First-principles data

Compound  System  Method  Result
gas-phase conversion of CrO2Cl2 to CrO2(SiCl3)Cl via silylation by SiHCl3 with release of HCl  -  ωB97X-D3(BJ)  r_H–Cl (new bond in product 2) 1.28 angstrom; Mayer bond order of the second product's new hydrogen–chlorine bond 0.99
activated complex in the gas-phase protolytic reaction between BCl3 and CH3CH2OH that yields BCl2OCH2CH3 and HCl  reaction path with spin multiplicity 1  ωB97X-D3(BJ)  length of the developing hydrogen–chlorine bond 1.56 angstrom; Mayer bond order (MBO) of the H–Cl bond being formed 0.52
the transition state of the gas-phase protolysis SiHCl(NH2)2 + NH3 → SiH(NH2)3 + HCl  singlet path, step 2 of 2  ωB97X-D3(BJ)  distance between the H and Cl atoms that become bonded in the reaction 1.51 angstrom; Mayer bond order of the H–Cl bond formed in the reaction 0.62
transition state for the gas-phase silylation reaction IrCl(CO)3 + SiHCl3 → Ir(SiCl3)(CO)3 + HCl  singlet pathway, elementary step 1 of 2  ωB97X-D3(BJ)  distance between the H and Cl atoms that become bonded in the reaction 2.74 angstrom; Mayer bond order of the H–Cl bond formed in the reaction 0.00
reactant complex (RC) of the protolysis Ta(OH)2Cl3(g) + H2O(g) → Ta(OH)3Cl2(g) + HCl(g)  singlet state  ωB97X-D3(BJ)  distance between the H and Cl atoms that become bonded in the reaction 2.67 angstrom; Mayer bond order of the H–Cl bond formed in the reaction 0.00
the reactant complex of the gas-phase protolysis Mo(OH)3Cl + H2O → Mo(OH)4 + HCl  triplet  ωB97X-D3(BJ)  distance between the H and Cl atoms that become bonded in the reaction 2.86 angstrom; Mayer bond order of the H–Cl bond formed in the reaction 0.00
activated complex in the gas-phase protolytic reaction between YCl3 and HCOOH that yields Y(HCOO)Cl2 and HCl  reaction path with spin multiplicity 1  ωB97X-D3(BJ)  length of the developing hydrogen–chlorine bond 1.39 angstrom; Mayer bond order (MBO) of the H–Cl bond being formed 0.72
activated complex in the gas-phase protolytic reaction between MoOCl3F and HF that yields MoOCl2F2 and HCl  reaction path with spin multiplicity 1  ωB97X-D3(BJ)  length of the developing hydrogen–chlorine bond 1.57 angstrom; Mayer bond order (MBO) of the H–Cl bond being formed 0.47
activated complex in the gas-phase protolytic reaction between GeCl4 and H2O2 that yields GeCl3OOH and HCl  reaction path with spin multiplicity 1  ωB97X-D3(BJ)  length of the developing hydrogen–chlorine bond 1.58 angstrom; Mayer bond order (MBO) of the H–Cl bond being formed 0.48